HfZr2Ti3Al6 [C2/m] by WC (remark: doubtful: it includes the strain energy of another functional's geometry) -> ΔE_mix vs. P4/mmm HfTiAl₂ and P4/mmm ZrTiAl₂ 0.080 meV/atom